First-principles data

Compound	Symmetry	Case	Method	Remark	Result	lab value
CaLa3Pd2Zn4	C2	-	HISS	-	mean density of states in a window of roughly ±0.4 eV centred on EF 0.503 states/eV per atom; mixing enthalpy with respect to Immm Ca2PdZn2 and Immm La2PdZn2 5.290 meV/atom	-
HfAu2	P6/mmm	-	HSE	-	lowest optical phonon frequency at Γ (imaginary shown as negative) 51.39 cm^-1	-
LaSF	R-3m	-	LAK	doubtful: it includes the strain energy of another functional's geometry	heat of formation -3.49 eV per atom	-
wolframite-type NiWO4	-	(010)-plane biaxial strain: -0.75%	GGA-PBEsol	not the ground state	calculated bandgap 0.36 eV	unstrained NiWO4 (wolframite, P2/c): band gap 2.97 eV
KSr2Nb3O10	P4/mmm	-	GGA-PBEsol	doubtful	directionally averaged hole effective mass (harmonic mean) 2.153 m₀	-
Cd4Zn2Se3STe2	C2	-	HSE	-	calculated smallest valence-to-conduction band gap at the same k-point 1.383 eV	-
NaYO2	P63/mmc	+2% uniaxial strain along [11-20]	DSH	-	calculated smallest valence-to-conduction band gap at the same k-point 7.182 eV	-
ZrMoCo4	F-43m	-	optB88-vdW	-	mean density of states in a window of roughly ±0.2 eV centred on EF 1.740 states/eV per atom	-